TiMo6Al (C2/m), neutral C interstitial, 24-atom cell by DFT (PBEsol) => density of states within about 0.4 eV of the Fermi level 0.652 states/eV per atom
VW$_2$MoSi$_8$ (No. 123), substitutional antimony on the silicon site ($\mathrm{Sb_{Si}}$) (next to 5 Si, 4 V and 1 W), 1 in 32 by hybrid DFT (HSE06) => density of states within about 0.4 eV of the Fermi level 0.167 states/eV per atom
RuCuO$_4$ (No. 30), neutral copper on the ruthenium site (CuRu), 24-atom cell by r²SCAN+rVV10 => density of states within about 0.4 eV of the Fermi level 0.599 states/eV per atom
NbW3 (P42/mmc), Ti substituting for Nb, 1 in 8 by DFT (r2SCAN) => density of states within about 0.4 eV of the Fermi level 0.652 states/eV per atom
Ba$_2$NiSi$_3$ (No. 189), substitutional gallium on the silicon site (GaSi) (site 1 of 2), 1 in 18 by hybrid DFT (HSE06) => density of states within about 0.4 eV of the Fermi level 0.281 states/eV per atom
RuNiAl12 (Amm2) by DFT (PBEsol) => density of states within about 0.4 eV of the Fermi level 0.394 states/eV per atom
In$_5$GaAs$_2$Sb$_4$ (No. 6), neutral antimony self-interstitial ($\mathrm{Sb_{i}}$), 24-atom cell by hybrid DFT (HSE06) => density of states within about 0.4 eV of the Fermi level 0.369 states/eV per atom
NbSnS$_3$Se (No. 156) by HISS => density of states within about 0.4 eV of the Fermi level 0.278 states/eV per atom